Calculated properties

We ran GGA-PBE on the (0001) facet of beta-Si$_{3}$N$_{4}$ (slab thickness = 5.8 Å) and found that its CBM depth below vacuum is 3.6 eV. Experimentally, Si3N4 (amorphous) has an electron affinity of 2 eV. When the (100) facet of tetragonal PbMgO$_{2}$ (P4/nmm) (slab thickness = 4.0 Å) is calculated with PBE+D3(BJ), the CBM depth below vacuum is 2.8 eV. When a 2D sheet of 2H-WTe$_{2}$ (1 layer thick) is calculated with HSE06@PBE, the CBM depth below vacuum is 3.2 eV. We ran HSE on a (10$\bar{1}$0)-oriented film of MgTe (ca. 7 Å thick, outermost tellurium exchanged for sulfur) and found that its CBM depth below vacuum is 3.7 eV. We ran HSE06@PBE on a sheet of β-GaSe (P63/mmc) (2 layers) and found that its CBM depth below vacuum is 3.7 eV. When GaSe (phase not stated) is measured, the electron affinity is 3.35 eV. We ran GGA-PBE on the (010) facet of monoclinic LiSbSe$_{2}$ (P2$_{1}$/m) (slab thickness = 17.2 Å) and found that its CBM depth below vacuum is 4.5 eV. We ran GGA-PBEsol on the (100) surface of In3PAs2 (Imm2) (4.3 Å film) and found that its CBM depth below vacuum is 3.6 eV. We ran HSE06@PBE on the (100) facet of orthorhombic HgCd$_{2}$SSe$_{2}$ (Imm2) (slab thickness = 6.4 Å) and found that its CBM depth below vacuum is 4.1 eV. We ran GGA-PBE on the (110) surface of PbSnS2 (Pmc21) (14.8 Å film) and found that its CBM depth below vacuum is 3.5 eV. We ran PBE+D3(BJ) on a 2D sheet of tetragonal Sn$_{3}$ZnO$_{4}$ (I4mm) (2L) (remark: doubtful) and found that its CBM depth below vacuum is 3.4 eV. We ran DFT-LDA on the (100) facet of tetragonal ordered Cd$_{0.2}$Zn$_{0.8}$Se (I$\bar{4}$m2) (slab thickness = 4.0 Å) and found that its CBM depth below vacuum is 3.7 eV. We ran rVV10 on the (0001) facet of corundum-type In$_{2}$O$_{3}$ (R$\bar{3}$c) (slab thickness = 9.7 Å) and found that its CBM depth below vacuum is 5.1 eV. As measured, In2O3 (Ia-3) has an electron affinity of 4.3 eV.